{"compound": "CoNi7Al8", "space_group": "Pmmm, #47", "system": "biaxial ε∥ = -0.5%, (001) plane", "method": "MACE-MPA-0 (machine-learned potential)", "volume [Å3/atom]": 12}
{"compound": "Al5Ga3N8", "space_group": "P-4, #81", "system": "biaxial ε∥ = -1.2%, (100) plane", "method": "PBE", "cell length c [Å]": 8.806, "density [g/cm3]": 4.333, "mean nearest-neighbour (NN) spacing [Å]": 1.908, "min. Al–1NN distance [Å]": 1.894, "largest Al–ligand distance in the first coordination shell [Å]": 1.904, "out-of-plane strain ε⊥ for the (100) orientation [%]": 1.227}
{"compound": "Cu7Co", "space_group": "Pmmm, #47", "method": "EAM (force field)", "B0 [GPa]": 134}
{"compound": "Janus SnSSe", "space_group": "P3m1", "system": "-0.8% biaxial strain in the (0001) plane", "method": "PBE+D3(BJ)", "out-of-plane strain ε⊥ for the (0001) orientation [%]": 0.770}